Simulation summary

According to PET-MAD-S 1.6 (machine-learned potential), InGaAlAs₃ in I4mm has a lowest optical phonon at the zone centre (negative if imaginary) of 42.82 cm⁻¹.

At the HSE06 hybrid DFT level, ordered Sr₀.₅Ca₁.₅CoAgN in Fmmm shows a lowest optical phonon at the zone centre (negative if imaginary) of 26.85 cm⁻¹.